- Sc2NiAl4Ge2 (I4/mmm), (001) surface, 9.3 Å film: PBEsol calculated E_gap 0.00 eV
- WMo2S6 (Cm), neutral S vacancy (site 2 of 4), 36-atom cell, from the pure elements: rVV10 defect formation enthalpy ΔH_f 2.98 eV
- Ta2Mo2S3Se5 (P3m1): TM DOS within ~0.4 eV of E_F 0.369 states/eV per atom
- AuAsTe (C2/m), (100) face, film 22.9 angstroms in thickness: r2SCAN work function φ 4.46 eV
- Ta3Ti2V2C7 (R-3m): PBEsol bulk modulus 311 GPa
- alpha-vanadium pentoxide, Cu substitutional on vanadium (Cu_V), 1 of 8 replaced: r2SCAN cell spin magnetic moment 1.999 μB, maximum atom-resolved spin moment 1.184 μB
- bismuth pyrotitanate (Bi2Ti2O7) (C2/m): r2SCAN cell volume per atom 14.6 Å^3/atom
- Ba4AgGe (C2/c), neutral C interstitial, 24-atom cell, from the pure elements: r2SCAN (remark: doubtful: it includes the strain energy of another functional's geometry) defect formation enthalpy ΔH_f 1.22 eV